{"compound": "β-Si3N4", "space_group": "P63/m", "system": "vacancy of N next to interstitial H, charge -1, spin 1/2, on the N site with 3 Si at a mean 1.74 Å, about C1 symmetry", "method": "PBEsol on HSE06 geometries", "remark": "this charge is never the stable one", "net spin on all the H atoms [electrons]": 0.08, "net spin on all the N atoms [electrons]": 0.28, "net spin on all the Si atoms [electrons]": 0.63}